DFT results

| compound | symmetry | system | functional | result | lab value |
|---|---|---|---|---|---|
| Ti2WCr3 | P4/mmm | - | DFT (r2SCAN) | density 8.444 g/cm³; mean distance to the nearest neighbour 2.636 Å; lattice constant a 3.042 Å; lattice constant c 9.258 Å; mean distance from the Cr site to its first shell of neighbours 2.779 Å | - |
| Y2Co2CAl2 | C2/m | - | DFT (PBEsol) | density 5.301 g/cm³; mean distance to the nearest neighbour 2.152 Å; lattice constant a 10.77 Å; lattice constant b 3.946 Å; lattice constant c 6.881 Å; β of the conventional cell 129.2 ° | - |
| Hf2Ti4AuSb | Pm | - | DFT (r2SCAN) | density 9.839 g/cm³; mean distance to the nearest neighbour 2.657 Å; lattice constant a 5.267 Å; lattice constant b 5.250 Å; lattice constant c 5.293 Å; β of the conventional cell 90.10 ° | - |
| Ti3Si3CN5 | P3m1 | - | DFT (r2SCAN) | density 4.215 g/cm³; mean distance to the nearest neighbour 1.962 Å; lattice constant a 2.903 Å; lattice constant c 16.73 Å; mean distance from the Si site to its 6 nearest neighbours 2.146 Å | - |
| CoCu3Ni3 | Imm2 | - | DFT (PBEsol) | density 9.389 g/cm³; mean distance to the nearest neighbour 2.433 Å; lattice constant a 2.465 Å; lattice constant b 3.520 Å; lattice constant c 17.36 Å; mean distance from the Cu site to its first shell of neighbours 2.484 Å | - |
| Ir2AlB | Cmcm | - | DFT (r2SCAN) | density 14.35 g/cm³; mean distance to the nearest neighbour 2.290 Å; lattice constant a 2.873 Å; lattice constant b 12.09 Å; lattice constant c 5.626 Å; mean distance from the Al site to its 13 nearest neighbours 2.709 Å | - |
| Ba2ZnAsSb | Cmc21 | - | hybrid DFT (HSE06) | density 5.149 g/cm³; mean distance to the nearest neighbour 2.852 Å; lattice constant a 4.567 Å; lattice constant b 19.67 Å; lattice constant c 7.708 Å; mean distance from the Ba site to its first shell of neighbours 3.659 Å | - |
| Ba6AlSbP | P-6 | - | DFT (r2SCAN) | density 4.594 g/cm³; mean distance to the nearest neighbour 3.433 Å; lattice constant a 8.857 Å; lattice constant c 5.339 Å; mean distance from the P site to its 9 nearest neighbours 3.545 Å | - |
| Sr4TiGeO8 | Cmmm | - | DFT (r2SCAN) | density 5.338 g/cm³; mean distance to the nearest neighbour 2.090 Å; lattice constant a 5.451 Å; lattice constant b 12.54 Å; lattice constant c 5.449 Å; mean distance from the Ti site to its 6 nearest neighbours 1.963 Å | - |
| cubic monocalcium silicate perovskite | - | (001) in-plane biaxial strain of -2.25% | hybrid DFT (HSE06) | density 4.345 g/cm³; mean distance to the nearest neighbour 1.905 Å; shortest distance from Ca to its first shell of neighbours 2.467 Å; longest distance from Ca to its first shell of neighbours 2.523 Å; strain normal to the (001) plane 2.122 % | unstrained CaSiO3 (perovskite, Pm-3m): density = 4.23 g/cm³ (298 K) |
| HfTaW2Ge2 | P4mm | - | DFT (r2SCAN) | density 14.37 g/cm³; mean distance to the nearest neighbour 2.670 Å; lattice constant a 3.761 Å; lattice constant c 7.127 Å; mean distance from the W site to its 8 nearest neighbours 2.686 Å | - |
| HfSn4S8Se2 | C2/m | - | r2SCAN+D3(BJ) | density 4.995 g/cm³; mean distance to the nearest neighbour 2.574 Å; lattice constant a 22.92 Å; lattice constant b 3.675 Å; lattice constant c 8.701 Å; β of the conventional cell 104.3 ° | - |
| ZrV3 | P4/nmm | - | DFT (PBEsol) | density 6.592 g/cm³; mean distance to the nearest neighbour 2.616 Å; lattice constant a 2.983 Å; lattice constant c 13.82 Å; mean distance from the Zr site to its 13 nearest neighbours 3.123 Å | - |
| PtIr2Ge4 | R-3m | - | DFT (r2SCAN) | density 12.22 g/cm³; mean distance to the nearest neighbour 2.516 Å; lattice constant a 3.891 Å; lattice constant c 27.06 Å; mean distance from the Ir site to its 8 nearest neighbours 2.581 Å | - |
| LaGaO | P4/nmm | - | DFT (PBEsol) | density 5.832 g/cm³; mean distance to the nearest neighbour 2.545 Å; lattice constant a 3.942 Å; lattice constant c 8.232 Å; mean distance from the Ga site to its 4 nearest neighbours 2.975 Å | - |
| BaAl2SnO6 | P4/mmm | - | DFT (r2SCAN) | density 6.323 g/cm³; mean distance to the nearest neighbour 2.005 Å; lattice constant a 3.801 Å; lattice constant c 7.379 Å; mean distance from the Sn site to its 12 nearest neighbours 2.552 Å | - |
| strontium orthogermanate (Sr2GeO4) | I4/mmm | - | DFT (r2SCAN) | density 5.674 g/cm³; mean distance to the nearest neighbour 2.078 Å; lattice constant a 3.840 Å; lattice constant c 12.38 Å; mean distance from the Sr site to its 9 nearest neighbours 2.651 Å | - |
| In2NbSbO8 | P2 | - | DFT (PBEsol) | density 6.570 g/cm³; mean distance to the nearest neighbour 1.974 Å; lattice constant a 4.846 Å; lattice constant b 5.773 Å; lattice constant c 5.173 Å; β of the conventional cell 91.66 ° | - |
| WAs | I41md | - | DFT (r2SCAN) | density 13.25 g/cm³; mean distance to the nearest neighbour 2.553 Å; lattice constant a 3.353 Å; lattice constant c 11.54 Å; mean distance from the As site to its 6 nearest neighbours 2.556 Å | - |
| MgHg2ZnSe4 | C2 | - | DFT (PBEsol) | density 6.331 g/cm³; mean distance to the nearest neighbour 2.515 Å | - |
| chromium(III) iodide (CrI3) | Pm-3m | - | DFT (PBEsol) | density 5.838 g/cm³; mean distance to the nearest neighbour 3.517 Å; lattice constant a 4.974 Å; mean distance from the I site to its 12 nearest neighbours 3.517 Å | CrI3 (hexagonal): density = 5.32 g/cm³ |
| VFe | Imma | - | DFT (PBEsol) | density 7.741 g/cm³; mean distance to the nearest neighbour 2.440 Å; lattice constant a 2.877 Å; lattice constant b 3.952 Å; lattice constant c 8.058 Å; mean distance from the V site to its 12 nearest neighbours 2.580 Å | - |
| Co4Ni3Ir | P2/m | - | DFT (PBEsol) | density 11.40 g/cm³; mean distance to the nearest neighbour 2.446 Å; lattice constant a 4.337 Å; lattice constant b 2.502 Å; lattice constant c 8.221 Å; β of the conventional cell 99.68 ° | - |
| Zr3TiO8 | P-43m | -2.4% biaxial strain in the (001) plane | hybrid DFT (HSE06) | density 5.924 g/cm³; mean distance to the nearest neighbour 1.972 Å; shortest distance from Zr to its first shell of neighbours 2.052 Å; longest distance from Zr to its first shell of neighbours 2.340 Å; strain normal to the (001) plane 1.914 % | - |